Computed values

Within DFT (r2SCAN), HfTaSn [I4/mmm] is found to have an ε2 at 0.5 eV excluding the intraband (Drude) term of 47, an ε2 at 0.75 eV excluding the intraband (Drude) term of 43, an ε2 at 1 eV excluding the intraband (Drude) term of 34, an ε2 at 1.25 eV excluding the intraband (Drude) term of 26, an ε2 at 1.5 eV excluding the intraband (Drude) term of 23 and an ε2 at 2 eV excluding the intraband (Drude) term of 19. Within DFT (r2SCAN), La₂RuRhP₂O₂ [P-4m2] is found to have a single-crystal elastic constant C11 of 246 GPa, a single-crystal elastic constant C12 of 94.4 GPa, a single-crystal elastic constant C13 of 69.2 GPa, a single-crystal elastic constant C33 of 140 GPa, a single-crystal elastic constant C44 of 43.0 GPa and a single-crystal elastic constant C66 of 112 GPa. Nb₄Mn₅Al [P4/mmm] was studied in DFT (r2SCAN), where its reflectance at a wavelength of 450 nm equals 58 %, its reflectance at a wavelength of 550 nm equals 58 %, its reflectance at a wavelength of 633 nm equals 59 % and its reflectance at a wavelength of 650 nm equals 59 %. Within DFT (r2SCAN), Ba2Mo2N5 [C2/m] is found to have a zz component of the Ba electric-field-gradient tensor in its principal axis system of -10.8 ×10²¹ V/m², an EFG asymmetry (Ba) of 0.67, a modulus of the barium nuclear quadrupole coupling e²Qq/h of 61.7 MHz, a Ba NQR frequency ν_NQR (highest line) of 33.0 MHz, a zz component of the Mo electric-field-gradient tensor in its principal axis system of 13.3 ×10²¹ V/m² and an EFG asymmetry (Mo) of 0.34. Within hybrid DFT (HSE06), Mg₂In₂Te₅ [P-3m1] is found to have a calculated VBM–CBM gap of 1.12 eV. Within DFT (r2SCAN), Pd₁₄PtZn [P4/mmm] is found to have a mean Bader atomic volume of palladium of 15.0 Å3, a mean Bader atomic volume of platinum of 16.7 Å3 and a mean Bader atomic volume of zinc of 11.1 Å3. Within DFT (r2SCAN), V₃Cr₃Sn₂ [R32] is found to have a total magnetic moment per atom of 0.06 μB per atom. La₈SiBi₃Te₄ [R-3m] was studied in r2SCAN+rVV10 (remark: metallic, and in good metals electrons carry most of the heat), where its Pugh's ductility index (B/G) equals 1.82, its longitudinal sound velocity equals 3.79 km/s, its transverse speed of sound equals 2.13 km/s, its average sound velocity equals 2.37 km/s, its Debye temperature equals 217 K and its κL,min equals 0.42 W m-1 K-1. Y₄NiTeSe₂ [P2/m] was studied in r2SCAN+rVV10, where its Fermi-level density of states g(EF) in the presence of SOC equals 0.59 per eV per atom. MnPtAl [P63/mmc] was studied in DFT (r2SCAN), where its ħω_p equals 6.42 eV, its root-mean-square Fermi velocity equals 8.68 ×10⁵ m/s, its ρ0λ product equals 10.8 ×10⁻¹⁶ Ω m², its plasma frequency along the direction where it is lowest equals 6.26 eV, its ħω_p (max) equals 6.75 eV and its product of bulk resistivity and mean free path (ρ0λ) along the optimal axis equals 9.33 ×10⁻¹⁶ Ω m². Within DFT (r2SCAN), Ni₆Cu₂Al [P4₂/mnm] is found to have a total magnetic moment per atom of 0.23 μB per atom. Within r2SCAN+SOC, CsP₂AtO₈ [C2/m] is found to have a spin splitting of the valence band of 0.00 meV, a VB spin-splitting coefficient α of 0.00 eV Å, a conduction band spin-splitting energy of 0.00 meV and a spin-splitting coefficient αCB of 0.00 eV Å.